Calculated properties

Formula  Space group  Case  Theory  Result
(010) RuNbO₄ surface  Cmmm  -  r2SCAN  surface energy 0.88 J/m2
K₆Na₃AlSb₄  P6₃/mmc  -  r2SCAN+rVV10  density 2.93 g/cm³; energy above competing phases -9 meV/atom; cohesive energy 2.31 eV/atom
CdAlSbTe  Pmn2₁  -  r2SCAN  volume 32.0 Å³/atom
SrTa4O11  P6322  -  r2SCAN  energy of formation -3.22 eV/atom
Bi₄As₂Se₃  P3̄m1  -  vdW-DF3-opt2  volume 28.0 Å³/atom
(112̄1) Cu₂ZrSn surface  P6₃/mmc  -  r2SCAN  surface energy 1.56 J/m2
Sc₇WMo₁₂O₄₈  P1  -  r2SCAN  volume 18.1 Å³/atom
SnMo₇(P₂O₇)₈  P1̄  -  r2SCAN+U  energy of formation -2.34 eV/atom
(101̄1) FeVTe₂ surface  P3̄m1  -  r2SCAN  surface energy 0.81 J/m2
(301) Hf₂Be₂In surface  P4/mbm  -  r2SCAN  work function 3.95 eV
Sn3GeO8  Immm  start: r²SCAN  GW (G0W0@r2SCAN)  calculated band gap 3.37 eV
CuCdAlTe₃  Cc  -  HSE06  calculated least direct gap 1.53 eV; calculated band gap with spin-orbit coupling 1.36 eV